Calculated properties

amorphous In-Ga-O with In:Ga = 2:1, defect-free, quenched sample 8 / r2SCAN ΔSCF (remark: such values missed their lab check; a learned potential made the glass) / change in the mean binding-energy difference O 1s less In 3d (relative to crystalline In2O3): 0.07 eV / change in the mean binding-energy difference O 1s less Ga 2p (relative to crystalline β-Ga2O3): -0.40 eV